DFT results

At the HSE level, SrCu2Sn2 (C2/m) (+1% uniaxial strain along [001]) shows a theoretical VBM–CBM gap of 0.00 eV.
At the r2SCAN+D4 level, AlGa₂N₂P (Imm2) (ε_biax = +0.5% in the (100) plane) shows a theoretical VBM–CBM gap of 0.50 eV.
At the PBEsol+DMFT level, CoInSi (P21/m) shows a theoretical VBM–CBM gap of 0.00 eV.
According to rSCAN, Hf2SnSe6 (P-3m1) (+1.5% biaxial strain in the (0001) plane) has a theoretical VBM–CBM gap of 0.84 eV.
According to GGA-PBEsol, In3Al3P2Sb4 (P3m1) (at 1.5 GPa) has a theoretical VBM–CBM gap of 0.00 eV.
According to LAK, strontium hafnate (R-3c) has a theoretical VBM–CBM gap of 4.86 eV. As measured, SrHfO3 (cubic perovskite, Pm-3m) has a band gap of 6.1 eV.
According to HISS, ZnAl6SnN8 (P-42m) has a theoretical VBM–CBM gap of 4.05 eV.
At the GGA-PBEsol level, Ga2SnTe4 (C2/m) shows a theoretical VBM–CBM gap of 0.00 eV.